Computed values

Within AM05, YAlN2 (yttrium aluminum nitride) (#123) (remark: doubtful: it includes the strain energy of another functional's geometry) is found to have an energy of mixing from YN and AlN in the Fm-3m structure of 474.7 meV/atom.
Within DFT-r2SCAN, YAl3N4 (yttrium aluminum nitride) (#221) (remark: doubtful: the cell and its end members may not have kept one structure) is found to have an energy of mixing from YN and AlN in the Fm-3m structure of 514.4 meV/atom.